Computed values

Formula; Case; Theory; Remark; Core-level Hf 4f7/2 binding energy (from the vacuum level of the adsorbate-free surface, calibrated to one measured line) [eV]
fluorinated m-HfO2(-111) at a coverage of 18.3 F atoms nm⁻²; "surface Hf atom (bonded to 4 F and O, and to O and C of the adsorbate; 0.2 Å below the adsorbate-free surface's top heavy atom) beside intact adsorbed AlMe2(OiPr), surface concentration Γ = 0.76 nm⁻²"; HSE06 ΔSCF on r²SCAN+rVV10 geometries; "its lab check passed, but had no case like this; the surface is metastable, as it has a lower form; its calibration, in a metal, may not carry over; a bond of the surface opens; less sure, as electrons probably drifted into a level that the hole pulls down; less sure for a transition metal in a compound"; 25.15